Calculated properties

InAl4As4Sb (R3m) was studied in r2SCAN+SOC, where its calculated min. direct gap equals 0.867 eV.